Computed values

At the level of a mean-field microkinetic model on r²SCAN+rVV10//rev-vdW-DF2 (worse than guessing on published processes), an AB-type thermal ALD process for W on W(110) (A = W((CH3)3CN)2(N(CH3)2)2, B = Si2H6) (doses: 10 Pa for 2 s then 100 Pa for 10 s, with 5 s purges) (remark: this model missed its lab check; the model has no sink for the precursor's carbon, so any that stays limits growth; no growth of W, with solid Si3N4 favoured; that may be false, as this functional puts deposition too far uphill) shows a net areal density of W atoms added per cycle at 300 °C of 0.00 atoms/nm² and a net areal density of W atoms added per cycle at 400 °C of 0.00 atoms/nm².